Formula  Case  Theory  Remark  C_Q(¹¹⁵In) [MHz]  Asymmetry parameter η of the electric field gradient tensor
a-InGaZnO<sub>4</sub>  In atom (bonded to 5 O; to 6 O without the defect; 2.21 Å from the defect) at an O vacancy (charge 0; the missing O was bonded to 2 In and 1 Ga; nearest metals In at 1.4 Å, Ga at 1.7 Å, In at 2.2 Å, Ga at 3.7 Å and Ga at 3.7 Å)  DFT (r2SCAN)  such values missed their lab check, which had only other elements; a learned potential made the glass  -301  0.54